Simulation summary

formula  symmetry  system  method  surface formation energy [J m⁻²]
(100) tetragonal MnCo$_4$ surface  I4/m  8.2 Å thick film  MEAM (force field)  1.99